Simulation summary

layered hexagonal (held flat) GaN with Sc on 16.7% of the cation sites (clamped to the wurtzite phase's (0001) plane at +2% biaxial strain, one quasi-random Ga40Sc8N48 cell) was studied in HSE06 on r²SCAN+rVV10 geometries (remark: this method missed its lab check), where its theoretical energy band gap (counting any defect levels) equals 2.96 eV. Within transition-state theory on optB88-vdW//r²SCAN+rVV10 (no better than guessing on published processes), the initial uptake of bis(ethylcyclopentadienyl)ruthenium after the inhibitor benzenethiol (100 Pa; a layer with a one-molecule gap in each cell wherever it stays) on bare Cu(111) versus methylated amorphous SiO2 (SiOCH model) with 2.8 Si-CH3 per nm² and 1.4 OH per nm² (precursor at 10 Pa) (remark: r2SCAN+rVV10 missed its lab check on sticking probabilities; first steps on ideal surfaces, not a film's selectivity; one patch of a glass that a learned potential made; the limits are for a further step that takes 1 s or no time; the slab may have a lower form; this approach missed its lab check on selectivity; uptake on Cu(111) may be too high; uptake on SiOCH may be too high) is found to have a lower limit of log10 of the uptake-rate ratio Cu(111)/SiOCH at 150 °C of -14.7 and an upper limit of log10(R_Cu(111)/R_SiOCH) for uptake at 150 °C of -11.0. Within rev-vdW-DF2, CH adspecies on the Al termination of CuAl2(001) (theta phase) is found to have a net QTAIM charge on the adsorbate of -2.06 e, a work-function difference between the surface with and without the adsorbate, one adsorbate per 1.46 nm² of 0.01 eV and a highest-frequency harmonic mode of the adsorbate of 3000 cm⁻¹. Within TASK on r²SCAN geometries, heavily W-doped In2O3 (Ia-3) with 3.12% substitution on the In sublattice (9.5×10²⁰ cm⁻³) (periodic array of neutral dopants, site beside 6 O, at the undoped r2SCAN lattice, site symmetry 2, no spin-orbit coupling) (remark: the same calculation in HSE06 missed its lab check; another form is close in energy, and other methods may prefer it) is found to have a theoretical energy gap change due to doping, between the band edges of host character of 0.028 eV. A C atom (in C6H18N3Si; bonded to 3 H and N; C-N 1.48 Å) of reacted SiH(NMe2)3 (split into C6H18N3Si (on O and Zn) and H (on Ga)) on pristine surface of amorphous InGaZnO4 (coverage 0.86 per nm²) was studied in r²SCAN ΔSCF on r²SCAN+rVV10 geometries (remark: its lab check passed, but had no case like this; one small patch, and a learned potential made the glass; other products may be lower), where its C 1s core-electron binding energy (CEBE) from the adsorbate-free substrate's vacuum level on a scale anchored to one measured line equals 291.88 eV. Within HSE06, HfMo2 (space group Fd-3m) (remark: not checked against measurements) is found to have a total Fermi surface area, summed over both spins of 23.7 Å⁻², a Fermi velocity averaged over the Fermi surface of 7.59 ×10⁵ m/s and a g(EF), electronic density of states per atom at the Fermi level of 0.386 states/(eV atom). An F atom (bonded to Si of the surface) of reacted BF3 (split into BF2 (on Si) and F (on Si)) on bare NiSi(010), in the setting Pnma, whose b is the shortest axis (coverage 0.89 per nm²) was studied in r²SCAN on r²SCAN+rVV10 geometries (remark: the thin slab distorts; the surface is metastable, as it has a lower form; other products may be lower), where its ground-state Bader charge of F equals -0.87 e, its atoms-in-molecules (AIM) charge on F with the core vacancy present and its charge counted equals -0.08 e and its increase in the adsorbate's Bader electron population with the core hole (an overestimate of the charge transfer) equals 0.25. the reaction 31/2 [NiCl2]2(g) + 55/4 SiH4(g) → Ni31Si12(s) + 7/4 SiCl4(g) + 55 HCl(g) was studied in r²SCAN+rVV10//rev-vdW-DF2 (remark: this method missed its lab check, putting depositions too far uphill), where its reaction energy without zero-point or thermal corrections equals -44.29 eV, its Gibbs reaction energy at 200 °C, all gases at 1 bar each equals -55.81 eV, its Gibbs reaction energy at 300 °C, all gases at 1 bar each equals -58.10 eV and its Gibbs reaction energy at 400 °C, all gases at 1 bar each equals -60.44 eV. the electron-induced dipolar dissociation of gaseous AlF3(C2H4) into F⁻ and AlF2(C2H4)⁺ was studied in r²SCAN-D4//ωB97X-D3(BJ) (remark: not checked against measurements), where its thermochemical threshold at 0 K equals 10.35 eV. Within PBEsol on r²SCAN geometries, glide on (110) with slip vector 1/2[1-11] in molybdenum (Mo) (space group Im-3m) (under 2% tensile biaxial strain in the plane) (remark: not checked against measurements) is found to have a γus (normal relaxation only) of 1510 mJ/m². Within rev-vdW-DF2, the reaction BHOH* → BOH* + H* on W(110) (remark: this method missed its lab check) is found to have a forward activation barrier from the adsorbed reactant of 0.17 eV. Within rev-vdW-DF2, Ru(chd)(CO)3 adsorbed on Ru(0001) precovered with 10.1 O per nm² (1.59 nm² cell, chd: 1,3-cyclohexadiene) is found to have a net QTAIM charge on the adsorbate of -0.93 e, an adsorption-induced work function change of -1.28 eV and a highest-frequency harmonic mode of the adsorbate of 3101 cm⁻¹. Within r²SCAN with semicore states, amorphous In-Ga-Zn-O (In:Ga:Zn = 2:1:1) (defect-free) (remark: such values missed their lab check, which had only other elements; a learned potential made the glass) is found to have an average magnitude of the ¹¹⁵In quadrupole coupling constant C_Q (mean of 7 melt-quenched structures) of 217 MHz, a site-averaged absolute QCC (C_Q) of In-115, minimum among 7 quenched structures of 200 MHz, an average absolute indium-115 quadrupole coupling constant C_Q (largest of 7 quenched samples) of 229 MHz and a scatter (1σ) of the mean size of the quadrupole coupling C_Q of ¹¹⁵In (over 7 quenched samples) of 9 MHz. Within detailed balance with unit sticking on optB88-vdW//rev-vdW-DF2, SiHCl3 adsorbed on the Si-terminated Mo5Si3(110) surface (remark: the same calculation in rev-vdW-DF2 missed its lab check on binding energies) is found to have a desorption rate constant at 200 °C, log10(k/s⁻¹) of 11.3, a desorption rate constant at 300 °C, log10(k/s⁻¹) of 12.0 and a desorption rate constant at 400 °C, log10(k/s⁻¹) of 12.4. Within r²SCAN, substitutional cadmium on the aluminum site in aluminum nitride (AlN) (net spin 2 μB at charge +1 and 1 μB at charge 0) (remark: such energies were too low in their lab check) is found to have a vertical photoluminescence energy for electron capture at charge +1 of 4.48 eV and a vertical photoionization energy for hole emission from charge state +1 of 0.42 eV. the ALD surface step H2* + Cl* → HCl* + H* on Rh(111) with 7.0 nm⁻² of preadsorbed Cl (1.01 nm² cell) was studied in optB88-vdW//rev-vdW-DF2 (remark: the same calculation in rev-vdW-DF2 missed its lab check on clean surfaces' barriers), where its ΔE‡ from the separately adsorbed reactants equals 0.86 eV and its reverse Ea relative to isolated adsorbed products equals 0.95 eV. A random distribution of C on the N sublattice of hafnium nitride (HfN) (space group Fm-3m) (2.9 per 100 lattice sites, or 6% of the N sites) was studied in PBEsol, where its root-mean-square displacement of atoms from their ideal lattice positions equals 0.01 Å and its largest principal strain against the perfect crystal at equal volume (in any cell, uncertain by up to 2 points) equals 0.3 %. Within transition-state theory on optB88-vdW//r²SCAN+rVV10, WF6 adsorbed on methyl-terminated amorphous SiO2 with residual OH (2.8 Si-CH3 and 1.4 OH per nm²), a model of SiOCH (1.45 nm² cell, gas at 10 Pa) (remark: not checked against measurements; one patch of a glass that a learned potential made; the slab may have a lower form) is found to have a log10 θeq of the intact molecule at 250 °C, neglecting reactions of -6.6. SiH3(NEt2) adsorbed on fluorinated monoclinic HfO2(-111), with 18.3 F per nm² (coverage 0.76 per nm², intact) was studied in HSE06-D3//r²SCAN+rVV10 (remark: not checked against measurements; the surface is metastable, as it has a lower form; a bond of the surface opens), where its electronic adsorption energy ΔE_ads, exothermic negative equals -0.99 eV. Within harmonic transition-state theory on r²SCAN+rVV10//rev-vdW-DF2, the reaction Ni(tmeda)Cl* → NiCl* + tmeda* on Al/Ni-terminated NiAl(110) (tmeda: tetramethylethylenediamine) (remark: the same calculation in rev-vdW-DF2 missed its lab check on barriers) is found to have a log10 of the forward rate constant in s⁻¹ at 200 °C of 5.4, a log10 of the forward rate constant in s⁻¹ at 300 °C of 6.8, a log10 of the forward rate constant in s⁻¹ at 400 °C of 7.8 and a log10(k_rev/s⁻¹) at 300 °C, per site at unit coverages of 10.0. the net ALD reaction WCl6(g) + 7 SiHCl3(g) → WSi2(s) + 7 HCl(g) + 5 SiCl4(g) was studied in ωB97M-V with measured sublimation enthalpies and rev-vdW-DF2's formation energy of the solid (remark: this method missed its lab check), where its reaction enthalpy at 298 K equals -0.72 eV. Within HSE06 on r²SCAN geometries, an O atom (bonded to 3 In and 1 Zn at 1.96 to 2.32 Å) in amorphous In-Ga-Zn-O (In:Ga:Zn = 3:1:1) (defect-free, quenched sample 3) (remark: such values missed their lab check; a learned potential made the glass) is found to have a ¹⁷O QCC (C_Q) of -2.14 MHz. Within DD-r²SCAN + one-dimensional multiphonon theory with HSE06 coupling, substitutional rhenium on the gallium site in gallium arsenide (GaAs) (net spin 1 μB at charge +1 and 0 μB at charge 0) (remark: from an extrapolated curve; other routes probably dominate; such values missed their lab check badly, and real capture can be far faster) is found to have a hole capture cross section by direct multiphonon emission at 300 K for the defect in charge state 0 of 1.4e-19 cm². trimethylaluminum on Ge(100)(2×1) with each dimer atom capped by one H (coverage 0.78 per nm², intact) was studied in RPA@PBEsol//r²SCAN+rVV10 (remark: not checked against measurements; counts from the monomer, though the vapour can be largely dimers), where its electronic adsorption energy ΔE_ads, exothermic negative equals -0.45 eV. An In atom (bonded to 5 O; 3.96 Å from the defect) at an O vacancy holding one H (charge -1; as H on metal; the missing O was bonded to 2 In, 1 Ga and 1 Zn; nearest metals Ga at 2.1 Å, In at 2.1 Å, Zn at 2.4 Å, In at 2.5 Å and In at 3.6 Å) in amorphous In-Ga-Zn oxide (In:Ga:Zn = 3:2:1) was studied in r²SCAN (remark: such values missed their lab check, which had only other elements; a learned potential made the glass; metals trap two of the electrons, and in HSE06 such forms are almost never as stable as charge +1; includes a lasting rearrangement of the glass), where its indium-115 quadrupolar coupling C_Q equals 240 MHz and its ηQ equals 0.86. Within CCSD(T)//ωB97X-D3(BJ), the electron-induced dipolar dissociation of gaseous BCl3 into Cl⁻ and BCl2⁺ (remark: not checked against measurements) is found to have a thermochemical threshold at 0 K of 8.86 eV. Within LDA, polar orthorhombic (Pca21) HfO2 with Sc on 6.25% of the cation sites and compensating vacancies on 1.56% of the O sites ((001) film at -1% biaxial strain, one quasi-random Hf30Sc2O63 cell) (remark: not checked against measurements) is found to have a mean static dielectric constant at fixed strain of 20.3, an εzz^S (static, z along the film normal) of 21.1, a tr(ε∞)/3 of 5.13, a long-axis (a) static dielectric constant, strain-clamped of 18.2, a static relative permittivity εr along the b axis at constant strain of 21.7 and an ε33^S (static, polar axis c) of 21.1. aqueous-phase scission of the silicon–oxygen bond in SiF3-OSiH3 (a molecular model for SiO2) by the OH⁻ ion (3 further explicit waters, etchant at 1 mol/L, associative path) was studied in DLPNO-CCSD(T)/CBS//B3LYP-D4 plus ωB97M-V/SMD solvation (remark: this method missed its lab check; the change with temperature is unreliable), where its log₁₀(k_TST/s⁻¹) per bond (80 °C, [etchant] = 1 M) equals 0.9. Within B2GP-PLYP-D3(BJ)//ωB97X-D3(BJ), gaseous Mn(OAc) (name: (acetato)manganese) (remark: the quintet is spin-contaminated, so the true gap may differ much) is found to have a ΔE_elec (quintet minus septet) of 0.59 eV. Within PBEsol ΔSCF on r²SCAN+rVV10 geometries, a surface Al atom (bonded to 5 Al, and to Cl and Mo of the adsorbate; 1.4 Å above the adsorbate-free surface's top heavy atom; one of 3 alike) beside the adsorbed product of the step MoCl4* → MoCl3* + Cl* (earlier: MoCl5 dissociates at its bond to Cl) on clean (111) surface of aluminum (coverage 0.91 per nm²) (remark: its lab check passed, but had no case like this; the product may have lower forms) is found to have an Al 2p3/2 core-level binding energy (CLBE, Fermi-level reference, aligned to one measured peak) of 73.07 eV and an Al 2p3/2 binding energy shift relative to the substrate peak of 0.43 eV. Within PBEsol ΔSCF on r²SCAN geometries, a vacancy of Hf in HfZrO4 (space group Pc) (polar orthorhombic phase, Hf and Zr in alternate (001) planes, charge -4, atom: O with 1 Zr at 1.96 Å and 1 Hf at 1.99 Å, 2.2 Å from the defect) (remark: such values missed their lab check) is found to have an O 1s binding energy shift with respect to the corresponding site in the pristine bulk of -1.33 eV and an O 1s core-level shift with respect to the site-averaged pristine bulk value of -1.56 eV. Within PBE0-D3(BJ)//ωB97X-D3(BJ), the gas-phase dissociative ionization e⁻ + Ru(dmbd)(CO) → Ru(CO)⁺ + dmbd + 2 e⁻ (dmbd: 2,3-dimethylbutadiene) (remark: not checked against measurements) is found to have a thermochemical threshold at 0 K of 10.25 eV.